1. a-TiO$_{2}$ with a surface OH coverage of 4.1 per nm², reaction O-H* + MoCl5 → O-MoCl4* + HCl at a full inhibitor layer of aniline (bound by aniline + OH* → C6H6N* + H2O; 2.7 per nm²), less one molecule per cell,, slab cell with a surface area of 1.46 nm²: rev-vdW-DF2//r2SCAN+rVV10 (remark: not checked against measurements; one patch of a glass that a learned potential made) net reaction energy with reactants and products at infinite separation -0.22 eV
2. Si$_{2}$H$_{6}$* + I* → SiH$_{3}$SiH$_{2}$* + HI* on Mo(111): RPBE//rev-vdW-DF2 (remark: not checked against measurements) reaction energy with each species adsorbed separately 0.83 eV
3. the reaction cyclo[C(C(C)(CH2))CCHC(CH2)CHCH]* + O* → cyclo[C(C(C)(CH2))CCC(CH2)CHCH]* + OH* on Ru(10-15): rev-vdW-DF2 (remark: not checked against measurements) reaction energy with each species adsorbed separately 0.18 eV
4. CH$_{2}$CH* + O* → CH$_{2}$C* + OH* on Cu(111): optB88-vdW//rev-vdW-DF2 (remark: not checked against measurements) reaction energy with each species adsorbed separately -0.22 eV